formula, space group, system, method, result
ordered Sn₀.₅Ge₀.₅Si₂N₄, Pm, -, HSE06@PBE, theoretical largest gap near EF 4.237 eV; theoretical ε(lowest unoccupied) − ε(highest occupied) 4.237 eV
SnGeSeTe, R3m, -, r2SCAN, me* 0.24 m0
Sb, -, "(0001) film, about 15 Å thick, with Ge for the outermost Sb", LDA (VWN), theoretical band gap Eg 0.00 eV
L10 FePd(110) surface, P4/mmm, t_film = 7.6 Å, PBEsol, "near-Fermi-level density of states (DOS, window half-width ≈ 0.2 eV) 0.981 states/eV per atom; spin polarization P close to the Fermi level -69.11 %; largest atomic spin magnetic moment 3.079 μB"